Computed values

compound & symmetry & method & volume [Å³ per atom] \\
\hline
orthorhombic Fe2MoO6 & C222, orthorhombic & r²SCAN+U & 11.5 \\